Calculated properties

Q: What does LDA give for tetragonal Ga2MgN4Si in #121 (pressurized to 6 GPa)?
A: The theoretical band-gap energy is 3.15 eV.

Q: What does r2SCAN give for trigonal CoCs2FS2 in #164 (+2.25% strain applied along the [0001] axis)?
A: The lowest zone-center optical phonon frequency (negative if imaginary) is 46.23 1/cm, the average high-frequency dielectric constant is 6.736 and the orientationally averaged refractive index in the long-wavelength limit is 2.595.